First-principles data

According to GGA-PBE, TaW5N6 in Pm (+0.8% biaxial strain in the (001) plane) has a volume of 10.6 Å³ per atom.